Computed values

According to WC, rhombohedral Fe3Pd [R-3m] (at the lattice parameters of Fe3Co) has an electronic density of states near the Fermi level (within about 0.2 eV) of 1.217 states/eV per atom, an average Fermi velocity of 3.301 10⁵ m/s, a spin polarisation near the Fermi level of -11.38 % and a largest local magnetic moment (spin contribution) of 2.242 Bohr magnetons.
According to DFT (PBEsol), orthorhombic O4TiV [Pnc2] (under biaxial strain of -1.2% in the (100) plane) has an electronic density of states near the Fermi level (within about 0.4 eV) of 0.424 states/eV per atom, a spin polarisation near the Fermi level of 90.79 %, a largest local magnetic moment (spin contribution) of 0.936 Bohr magnetons, an energy difference ΔE with respect to the unstrained lattice of 3.753 meV per atom and an average in-plane normal stress (+ tensile, − compressive) of -4.794 GPa.
At the HSEsol level, a 2D slab of CaCdCl4 shows a calculated direct band gap of 5.616 eV.
According to DFT (PBEsol), tetragonal P2Zn3 (under biaxial strain of +2% in the (100) plane) has an energy difference ΔE with respect to the unstrained lattice of 5.883 meV per atom and an average in-plane normal stress (+ tensile, − compressive) of 2.772 GPa.